First-principles data

## InGaSb2 (P3m1)
r2SCAN+rVV10 results
remark: doubtful: it includes the strain energy of another functional's geometry
ΔH_f: -0.16 eV atom⁻¹

## ordered SnS0.4Se0.6 (R-3m, #166)
DFT (PBE) results
ΔH_f: -0.43 eV atom⁻¹